Task: estimate the r²SCAN on a learned potential's paths result for B migration by the vacancy mechanism in TiB in Pnma (path: the easiest that leads in all three directions).
Answer: migration barrier in all three directions 5.53 eV

Q: What does r²SCAN on a learned potential's paths give for Al migration by the interstitial mechanism in CaAuAl in Pnma (path: the easiest that leads in all three directions)?
A: The migration barrier in all three directions is 1.00 eV.

Q: What does r²SCAN+rVV10 on a learned potential's paths give for Al migration by the vacancy mechanism in Al2SbAs in P-4m2 (charge: 3, path: the easiest that leads in all three directions)?
A: The migration barrier in all three directions is 1.84 eV.

Task: estimate the r²SCAN+U on a learned potential's paths result for La vacancy migration in La2NiRuO6 in P21/c (ion charge: 3, path: the easiest that leads in all three directions).
Answer: migration barrier in all three directions 2.48 eV